compound  symmetry  case  method  remark  result
SnBi4S7  Cm, #8  -  DFT (LDA)  doubtful: it includes the strain energy of another functional's geometry  energy of formation -0.46 eV/atom
Y4SiPTe2  P2/m, #10  Sn_{Si} defect, 1 out of 4  BEEF-vdW  doubtful: it includes the strain energy of another functional's geometry  substitution energy 0.62 eV
Ti3Ni  Pm-3n, #223  Zn_{Ni} defect, 1 out of 8  DFT (r2SCAN)  -  density of states within about 0.4 eV of the Fermi level 1.201 states/eV per atom
Ca2Ni4AlSi3  C222  Pb substituting for Si (4-fold site), 1 in 9  DFT (LDA)  -  density of states within about 0.4 eV of the Fermi level 0.618 states/eV per atom